r²SCAN run on Al3Ca (space group R-3m, No. 166), (01-15) slab finished: work function = 3.42 eV
r²SCAN+rVV10 run on As6Rb2Sn5 (space group I-43m, No. 217) finished: D_calc = 4.71 g/cm3, signed distance to the hull of all other phases (positive above) = 239 meV per atom, cohesive energy (E_coh) = 2.97 eV/atom
strained cells' stresses (r²SCAN+rVV10) run on AlGe4InNa2 (space group Cc, No. 9), temperature: 900, bands: hse06, carriers: electrons, doping: 19 finished: longitudinal modulus C_L as entered in AMSET = 96 GPa
r²SCAN run on NbRu2Ti (space group Cmmm, No. 65) finished: incompressibility = 240 GPa
HSE run on AsHg2P3 (space group Pc, No. 7) finished: calculated energy band gap = 1.61 eV
r²SCAN+rVV10 run on Ba3Na4O24SrTa4Ti4 (space group R3m, No. 160) finished: D_calc = 6.36 g/cm3, signed distance to the hull of all other phases (positive above) = 27 meV per atom, cohesive energy (E_coh) = 6.55 eV/atom
HSE06 with spin-orbit coupling where it matters, over all directions run on CsSmHgTe3 (space group Cmcm) (remark: without spin-orbit coupling) finished: electron effective mass m* = 0.32 mₑ
strained cells' levels (r²SCAN, without spin-orbit coupling) run on Bi2CaMg4Sn (space group Amm2, No. 38) finished: conduction-band deformation potential = 1.6 eV
r²SCAN run on NNa2Sr2 (space group P-3m1, No. 164), (0001) slab finished: surface energy γ = 0.21 J m-2
Boltzmann equation in PET-MAD, on a structure that the potential relaxed and DFT didn't run on AlIrMgS4 (space group Imma, No. 74), temperature: 300 finished: average lattice thermal conductivity at 300 K from the Boltzmann transport equation with a machine-learned potential = 14.79 W/(m·K), highest principal lattice thermal conductivity at 300 K from the Peierls–Boltzmann equation with a machine-learned force field = 18.62 W/(m·K), phonon thermal conductivity κ_ph in the direction where it is lowest, from the Boltzmann equation with an ML potential at 300 K = 11.52 W/(m·K), ratio of largest to smallest principal lattice thermal conductivity at 300 K from the phonon Boltzmann equation with a machine-learnt potential = 1.62, average lattice thermal conductivity without isotope scattering at 300 K from the Boltzmann transport equation with a machine-learned interatomic potential = 14.95 W/(m·K), average phonon linewidth-to-frequency ratio at 300 K from the Boltzmann transport equation with a machine-learned interatomic potential = 0.74 %
r²SCAN run on CsRbIn2O3 (space group P213) finished: D_calc = 5.33 g/cm3, signed distance to the hull of all other phases (positive above) = 38 meV per atom, cohesive energy (E_coh) = 3.60 eV/atom
Boltzmann equation in r²SCAN+rVV10 run on AgCd2InS4 (space group Cm, No. 8) finished: ratio of coherence conductivity κ_c to total lattice thermal conductivity κ_L at 300 K (BTE with the r2SCAN functional) = 9.43 %, κ_L anisotropy (max/min) at 300 K from the r²SCAN phonon BTE = 1.70, minimum over directions of the lattice thermal conductivity κ_l at 300 K from r2SCAN Boltzmann transport = 0.92 W/(m·K), ⟨Γ/ω⟩ (phonon BTE, r2SCAN, 300 K) = 3.30 %, BTE-calculated mean phonon thermal conductivity κ_ph at 300 K using the r²SCAN functional = 1.14 W/(m·K), r²SCAN+rVV10 κ_l,avg at T = 300 K and grain size d = 20 nm = 0.760 W/(m·K)
HSE run on AgGa2AsS2 (space group P-4m2) finished: total magnetic moment per atom = 0.00 μ_B/atom
r²SCAN run on HfO8Pt3 (space group P2/m, No. 10) finished: shear modulus μ = 50 GPa, Young's modulus E = 133 GPa
r²SCAN+U run on NiO2Pd (space group I4_122, No. 98) finished: E_f = -0.85 eV/atom
r²SCAN run on Ga3O6Si (space group R-3, No. 148) finished: average volume per atom = 10.1 A^3/atom
r²SCAN run on Bi3O11Rh3 (space group P-3m1, No. 164) finished: D_calc = 8.92 g/cm3, signed distance to the hull of all other phases (positive above) = 102 meV per atom, cohesive energy (E_coh) = 4.21 eV/atom, N(E_F) = 0.49 per eV per atom
r²SCAN+rVV10 run on orthorhombic BiSbSe3 finished: shear modulus μ = 15 GPa, Young's modulus E = 39 GPa
a fit to the RPA's screening (on r²SCAN's bands) run on PbS4Sr3 (space group Pm-3m, No. 221) finished: screening wavenumber = 1.21 Å⁻¹
HSE run on AgAlSSe (space group Cc, No. 9) finished: calculated E_g (direct) = 2.68 eV, calculated electronic band gap E_g with SOC included = 2.66 eV, D_calc = 4.43 g/cm3, signed distance to the hull of all other phases (positive above) = 4 meV per atom
r²SCAN+rVV10 run on monoclinic As2Te3 finished: D_calc = 6.04 g/cm3, signed distance to the hull of all other phases (positive above) = -7 meV per atom, cohesive energy (E_coh) = 2.73 eV/atom; vs measured: density = 6 g/cm³ (monoclinic, single crystal, 293 K), cohesive energy = 2.64 eV per atom (heats of formation)
r²SCAN run on CdZnSbAs (space group P212121) finished: E_f = -0.12 eV/atom
r²SCAN+rVV10 run on SSnZr (space group P4/nmm, No. 129) finished: calculated energy band gap = 0.00 eV
r²SCAN run on HgBe4Te4S (space group R3m) finished: calculated energy band gap = 1.37 eV
r²SCAN with independent particles and HSE06's gap, where absorption reaches 1 per μm run on GeSnTe5Zn3 (space group R3m, No. 160) (remark: by direct transitions alone, 0.15 eV above the indirect gap) finished: absorption onset (α = 1 μm⁻¹) = 1.46 eV
r²SCAN+rVV10 run on NaOSbSr2 (space group P4/mmm, No. 123) finished: D_calc = 4.59 g/cm3, signed distance to the hull of all other phases (positive above) = 13 meV per atom, cohesive energy (E_coh) = 3.95 eV/atom
r²SCAN run on GeNb2Ta2V7 (space group P-3m1, No. 164) finished: E_f = -0.22 eV/atom
r²SCAN run on AlCo2Fe2Ni (space group P-3m1, No. 164) finished: D_calc = 7.53 g/cm3, signed distance to the hull of all other phases (positive above) = 75 meV per atom, cohesive energy (E_coh) = 4.80 eV/atom, N(E_F) = 0.79 per eV per atom
AMSET without the carriers' screening of phonons (r²SCAN's bands fitted to HSE06's, with spin-orbit coupling) run on GePbS2 (space group P2_1/c, No. 14), temperature: 600, bands: hse06, carriers: electrons, doping: 19 finished: thermoelectric power from AMSET for 10¹⁹ electrons/cm³ at 600 K = -373 μV K⁻¹, peak n-type thermoelectric power factor S²σ at 600 K from AMSET = 10.7 μW/(cm K²), n-type PF_max at 600 K (AMSET, best axis) = 24.2 μW/(cm K²), ratio of the maximum n-type power factor along the best axis to the worst-axis power factor at the same carrier concentration (AMSET, 600 K) = 10.6, peak n-type ZT at 600 K with an assumed lattice thermal conductivity = 0.46
r²SCAN run on Fe2RuTi3 (space group P-3m1, No. 164) finished: phonon-limited resistivity at 300 K along the most conductive direction (r2SCAN) = 6.41 micro-ohm cm, ρ_max/ρ_min over crystal directions in r2SCAN = 1.01, phonon-limited resistivity at 77 K from the Ziman formula (r2SCAN) = 0.53 micro-ohm cm, temperature coefficient of the phonon-limited resistivity at 300 K in r2SCAN = 0.405 % per K, Drude scattering time τ at 300 K = 47.9 fs, r2SCAN plasma frequency = 3.97 eV
r²SCAN+rVV10 run on SnBi3As6 (space group R3m) finished: spin polarization P of the electric current (P < 0 for minority spin) = 0.00 %, rms electron velocity at the Fermi level = 5.76 10⁵ m/s, minimum directional plasma frequency = 2.55 eV, ρλ product = 39.2 10⁻¹⁶ Ω m², best-axis resistivity scaling figure of merit ρ_0 × λ = 34.8 10⁻¹⁶ Ω m², resistivity–mean free path product along the least favorable axis = 52.3 10⁻¹⁶ Ω m²
r²SCAN+rVV10 run on chalcopyrite MgP2Sn finished: D_calc = 3.43 g/cm3, signed distance to the hull of all other phases (positive above) = -4 meV per atom, cohesive energy (E_coh) = 3.50 eV/atom